DFT results

Task: estimate the GGA-PBEsol result for ZrTi₅Ga₂O₂ (Amm2).
Answer: elastic Debye temperature 496.0 K

Task: estimate the HSE result for CaCdAs (C2/m) (lattice parameters set to CaZnAs values).
Answer: elastic Debye temperature 247.8 K

Q: What does GGA-PBEsol give for Pt4CuAl3 (P2/m)?
A: The elastic Debye temperature is 315.0 K.

Q: What does GGA-PBEsol give for Ir₂PtNi (Cmcm)?
A: The elastic Debye temperature is 375.5 K.

Q: What does GGA-PBEsol give for MoNi3 (Pmmn)?
A: The elastic Debye temperature is 475.7 K.

Q: What does rVV10 give for NaLiV₂S₄ (P3̄m1)?
A: The elastic Debye temperature is 517.5 K.

Q: What does r²SCAN give for Cu2HgSiSeS2Te (Cm)?
A: The elastic Debye temperature is 242.3 K.

Task: estimate the GGA-PBEsol result for ordered Mo₀.₅W₀.₅Cr₅ (P1̄).
Answer: elastic Debye temperature 530.5 K

Task: estimate the r²SCAN result for Ca₂Pt₂Zn (Immm).
Answer: elastic Debye temperature 253.2 K

Task: estimate the GGA-PBEsol result for MgGeN2 (Cm).
Answer: elastic Debye temperature 618.9 K

Task: estimate the r²SCAN result for MgYNO (Pca21) (on the lattice of MgLaNO).
Answer: elastic Debye temperature 406.9 K

Task: estimate the r²SCAN result for SrLa₂SnO₆ (R3̄).
Answer: elastic Debye temperature 378.8 K

Q: What does GGA-PBEsol give for TiWO₅ (Pmc2₁)?
A: The elastic Debye temperature is 241.4 K.

Task: estimate the LDA result for wurtzite CdSe (P63mc).
Answer: elastic Debye temperature 180.4 K
Experiment gives it a Debye temperature of 180 K.

Q: What does r²SCAN give for IrPd2 (I4/mmm) (on the lattice of CoPd2)?
A: The elastic Debye temperature is 374.7 K.

Task: estimate the r²SCAN result for TaMoIrRh (Pmmm).
Answer: elastic Debye temperature 391.3 K